| crystal | symmetry | functional | remark | formation energy [eV/atom] |
|---|---|---|---|---|
| MgBiS2I | C2/m | r²SCAN+D3(BJ)-ATM | doubtful: it includes the strain energy of another functional's geometry | -1.1 |
| Ba2SrWO6 | Fm-3m | SCAN+rVV10 | - | -3.1 |